formula; symmetry; system; theory; nearest-neighbour distance d_NN of Ir (neighbour: P), charge +2 [Å]; iridium displacement from the lattice site in the +2 charge state [Å]; nearest-neighbour distance d_NN of Ir (neighbour: P), charge +1 [Å]; iridium displacement from the lattice site in the +1 charge state [Å]; nearest-neighbour distance d_NN of Ir (neighbour: P), charge 0 [Å]; iridium displacement from the lattice site in the 0 charge state [Å]
zinc-blende GaP; F-43m; Ir on Ga's site; r²SCAN; 2.29; 0.06; 2.29; 0.04; 2.27; 0.19